Q: What does PET-OMAD-S (machine-learned potential) give for Nb2GaC MAX phase [P63/mmc] (+0.5% uniaxial strain along [0001])?
A: The E<sub>strained</sub> − E<sub>unstrained</sub> is 0.192 meV/atom and the applied uniaxial stress (σ > 0 for tension) is 0.907 GPa.

Q: What does r2SCAN+D3(BJ) give for C<sub>5</sub>FeO<sub>5</sub> [C2/c] (under biaxial strain of +2.4% in the (100) plane, other dimensions fixed)?
A: The E<sub>strained</sub> − E<sub>unstrained</sub> is 1.125 meV/atom and the mean biaxial stress (tension positive) is 0.446 GPa.

Q: What does DFT-PBEsol give for ordered Ta<sub>0.5</sub>Nb<sub>0.5</sub>As [Imm2] (+2.4% isotropic strain within the (001) plane)?
A: The E<sub>strained</sub> − E<sub>unstrained</sub> is 19.57 meV/atom and the mean biaxial stress (tension positive) is 7.391 GPa.

Task: estimate the DFT-r2SCAN result for Al<sub>3</sub>As<sub>2</sub>InSb<sub>2</sub> [R3m] (-2.25% isotropic strain within the (0001) plane).
Answer: E<sub>strained</sub> − E<sub>unstrained</sub> 11.59 meV/atom and mean biaxial stress (tension positive) -3.091 GPa